Simulation summary

1. Rb$_4$CaCd$_3$Cl$_{12}$ (Im-3m, no. 229): r²SCAN+rVV10 V/N 28.3 Å³ per atom
2. CsBaSb (P6$_3$/mmc, no. 194): r²SCAN+rVV10 number of 5p electrons per cesium atom in filled states 6.0, mean energy of the filled cesium 5p states measured from the valence band edge -10.32 eV, number of 5p electrons per barium atom in filled states 6.0, mean energy of the filled barium 5p states measured from the valence band edge -14.18 eV, number of 5s electrons per antimony atom in filled states 1.8, mean energy of the filled antimony 5s states measured from the valence band edge -7.99 eV
3. Ba$_2$Be$_2$HfO$_6$ (R-3m, no. 166): DFT-r2SCAN electron DOS effective mass 1.7 m_0, CB effective density of states at 300 K 5.4e+19 cm⁻³, E$_{CB2}$ − E$_{CB1}$ 0.02 eV, m$_h$* 1.3 m_0, hole density-of-states effective mass 1.6 m_0, valence band effective density of states N$_v$ at 300 K 5.2e+19 cm⁻³
4. TaV2B6 (P6/mmm): DFT-r2SCAN density of states at the Fermi level with spin-orbit coupling 0.42 per eV per atom, cohesive energy with SOC 6.72 eV per atom
5. Ba2ZnAl4Si3 (P-4m2): DFT-r2SCAN (remark: metallic, and in good metals electrons carry most of the heat) Pugh's ratio B/G 1.53, v$_l$ 5.28 km s⁻¹, transverse wave speed c$_T$ 3.12 km s⁻¹, average sound velocity 3.46 km s⁻¹, Debye temperature T$_D$ 369 K, minimum lattice thermal conductivity 0.82 W/(m·K)
6. KThCu$_2$P$_2$ (P-3m1, no. 164): DFT-r2SCAN real part of the relative permittivity at 633 nm 5.0, optical dielectric constant (imaginary part, 633 nm) 8.7
7. CrV$_3$(PO$_4$)$_6$ (R3, no. 146): DFT-HSE06 theoretical smallest direct gap 1.93 eV
8. CuInHfS$_3$ (P2$_1$/m, no. 11): DFT-r2SCAN number of 3p electrons per sulfur atom in filled states 4.7, mean energy of the filled sulfur 3p states measured from the valence band edge -3.55 eV
9. NiIrBi$_6$ (C2/m, no. 12): r²SCAN+rVV10 number of 3d electrons per nickel atom in filled states 8.9, nickel 3d band centre (filled states only, Fermi level at zero) -2.26 eV, number of 5d electrons per iridium atom in filled states 8.2, iridium 5d band centre (filled states only, Fermi level at zero) -2.88 eV, number of 6s electrons per bismuth atom in filled states 1.8, bismuth 6s band centre (filled states only, Fermi level at zero) -11.17 eV
10. Sr$_4$Pt$_2$Al$_3$ (C2/m, no. 12): DFT-r2SCAN ε″ (interband, 3 eV) 6.0, ε″ (interband, 5 eV) 4.4
11. LiVO$_2$(TeO$_3$) (P2$_1$2$_1$2$_1$, no. 19): DFT-r2SCAN V$_{zz}$ at the Li nucleus -0.098 ×10²¹ V/m², asymmetry parameter η of the Li EFG tensor 0.94, size of the Li NMR quadrupolar coupling C$_Q$ 0.095 MHz, position of the highest-frequency peak in the lithium NQR spectrum 0.054 MHz, V$_{zz}$ at the V nucleus -5.83 ×10²¹ V/m², asymmetry parameter η of the V EFG tensor 0.23
12. Sr$_5$Pd$_2$Bi$_5$ (C2/m, no. 12): r²SCAN+rVV10 elastic constant C$_{11}$ 82.5 GPa, elastic constant C$_{12}$ 40.3 GPa, elastic constant C$_{13}$ 24.5 GPa, elastic constant C$_{22}$ 80.5 GPa, elastic constant C$_{23}$ 22.8 GPa, elastic constant C$_{33}$ 64.4 GPa